First-principles data

[r2SCAN meta-GGA] amorphous form of InGaZnO₄, O atom (bonded to 1 In, 2 Ga and 1 Zn; 3.29 Å from the defect) at an O vacancy holding one H (charge -1; as H on metal; the missing O was bonded to 1 In, 1 Ga and 1 Zn; nearest metals Ga at 1.8 Å, Zn at 2.1 Å, In at 2.6 Å, Zn at 2.7 Å and Zn at 3.3 Å) (remark: such values missed their lab check; a learned potential made the glass; it may ionize in a larger cell; metals trap two of the electrons, and in HSE06 such forms are almost never as stable as charge +1; includes a lasting rearrangement of the glass): quadrupole coupling C_Q of ¹⁷O = -2.60 MHz, field-gradient asymmetry η = 0.66
[transition-state theory on HSE06-D3(BJ)//r²SCAN+rVV10] amorphous SiO2 with 4.1 OH per nm², reaction O-H* + Si2H6 → O-SiH2(SiH3)* + H2 (first ligand exchange), 1.45 nm² cell (remark: r2SCAN+rVV10 missed its lab check on barriers; one patch of a glass that a learned potential made): log10 of the rate constant of crossing the barrier in s⁻¹ (from the adsorbed state, 300 °C) = -2.7, log10 of the rate constant of crossing the barrier in s⁻¹ (from the adsorbed state, 400 °C) = -0.8